Calculations on Ba$_4$Au$_3$Ga [Pmm2, no. 25] with DFT-r2SCAN yield a shear modulus of 11.3 GPa, a Young's modulus of 30.2 GPa, a Poisson ratio of 0.33, a density of 7.35 g/cm³, a hydrostatic bulk modulus of 29.5 GPa and a universal anisotropy index of 0.22.
Calculations on Sc$_6$IrGe$_2$ [P$\bar{6}$2m, no. 189] with DFT-r2SCAN yield a field gradient Vzz (Ge) of 2.84 ×10²¹ V/m², a field gradient's asymmetry (Ge) of 0.00, a quadrupole coupling size (Ge) of 13.5 MHz and a highest NQR line (Ge) of 2.24 MHz.
Calculations on HfTiIrCu [F$\bar{4}$3m, no. 216] with DFT-r2SCAN yield a unscreened plasma energy of free electrons of 3.86 eV, a lowest plasmon of 14.97 eV, a plasmonic quality −ε1/ε2 at 633 nm of 0.46, a sunlight absorbed by an opaque piece of 44 %, a daylight through a 10 nm film of 49 % and a mean interband ε2 from 800 to 2500 nm of 42.
Calculations on KOs2O6 [Fd-3m] with DFT-r2SCAN yield a permittivity at 633 nm (ε1) of -3.4 and a permittivity at 633 nm (ε2) of 3.6.